{"compound": "BiTiO3", "space_group": "R3m", "method": "PBEsol", "density of states N(E) averaged over approximately EF ± 0.2 eV [states/eV per atom]": 0.652}
{"compound": "In3SSe2", "system": "free-standing 2D crystal, isotropic in-plane strain of +1%", "method": "r2SCAN", "remark": "doubtful", "ionization energy [eV]": 6.32}
{"compound": "1T-HfSe2", "space_group": "P-3m1", "method": "LDA", "remark": "without LO-TO splitting", "highest Γ-point phonon frequency [cm⁻¹]": 220}
{"compound": "Co-Fe compound CoFe", "space_group": "Cmmm", "method": "WC", "density of states N(E) averaged over approximately EF ± 0.2 eV [states/eV per atom]": 0.914, "⟨vF⟩ [10⁵ m/s]": 3.592, "spin polarization near the Fermi level [%]": -57.89, "largest atomic spin magnetic moment [μ_B]": 2.514, "measured": "CoFe (Pm-3m): ordered moment = 2.9 μB (for Fe, ordered alloy, neutron diffraction and magnetometer)"}
{"compound": "Co3Ge2SiTi3", "space_group": "P-6", "system": "ε_biax = +2% in the (0001) plane, all other strains zero", "method": "PBEsol", "average nearest-neighbor distance [Å]": 2.429, "shortest center-to-vertex distance in the Ti coordination polyhedron [Å]": 2.582, "longest Ti bond length in the first coordination shell [Å]": 2.710}
{"compound": "SnWO5", "space_group": "Cc", "system": "-1% uniaxial strain along [010]", "method": "PBEsol", "cell volume per atom [Å^3/atom]": 11.9}
{"compound": "MnFeNi2", "space_group": "I-4m2", "system": "+0.75% uniaxial strain along [100]", "method": "MEAM (force field)", "remark": "not the ground state", "cell volume per atom [Å^3/atom]": 11.6}
{"compound": "B2 MoW", "space_group": "Pm-3m", "method": "PET-OMat-S (machine-learned potential)", "bulk modulus B0 [GPa]": 273}